First-principles data

According to PBE+U, monoclinic AlInCu2O4 (P2/m) has a computed smallest direct gap of 1.484 eV.
According to PBEsol, a 2D sheet of BiSbSe2Te has a computed smallest direct gap of 1.187 eV.
At the PBE level, cubic AgLuCs2I6 (Fm-3m) shows a computed smallest direct gap of 2.268 eV.
According to HSE06, trigonal ordered Sc0.5In0.5N (P-3m1) has a computed smallest direct gap of 2.124 eV.
At the HSE06@PBE level, orthorhombic TaLiO3 (Pnma) shows a computed smallest direct gap of 4.333 eV. Experiment gives TaLiO3 (R3c) a smallest direct gap of 4.9 eV (298 K).
At the PBEsol level, tetragonal InSc2YN4 (I-4m2) shows a computed smallest direct gap of 0.682 eV.
According to HSE06, a 2D sheet of MoTe2 (under an in-plane biaxial strain of -2.4%) has a computed smallest direct gap of 1.800 eV.
At the LDA level, tetragonal WSe3 (P-42_1m) (+1.6% biaxial (001) strain at constant perpendicular cell length) (remark: doubtful: the gap is so narrow that the bands may be crossed or inverted) shows a computed smallest direct gap of 0.363 eV.
According to HSE06, tetragonal ordered Sn0.2Si0.3Ge0.5 (I-4m2) has a computed smallest direct gap of 0.685 eV.
At the PBEsol level, trigonal ZnCd2MgS4 (P3m1) (lattice fixed to that of MgCd2ZnSe4) shows a computed smallest direct gap of 1.211 eV.
At the PBE level, karrooite (MgTi2O5) (Cmcm) (-2% biaxial strain in the (001) plane) shows a computed smallest direct gap of 3.009 eV. When unstrained MgTi2O5 (pseudobrookite, Cmcm) is measured, the band gap is 3.4 eV.
According to PBE0@PBE, CaF2 (Fm-3m) (+1% biaxial strain in the (001) plane) has a computed smallest direct gap of 10.43 eV. In experiments on unstrained CaF2 (fluorite, Fm-3m), the smallest direct gap is 11.7 eV (single crystal, Γ15-Γ1 interband transition, above exciton peak, reflection spectra).